We ran r2SCAN on MnAlP (space group #62) and found that its formation energy per atom is -0.37 eV per atom.